Si, substitutional carbon paired with the carbon interstitial, charge -1, spin 1/2, about C2v symmetry, nucleus: C with 1 C at 1.44 Å and 2 Si at 1.85 Å, part of the defect, 1.44 Å from the atom with the most spin; r2SCAN on HSE06 geometries; net spin on the atom (in its Voronoi cell): 0.025 electrons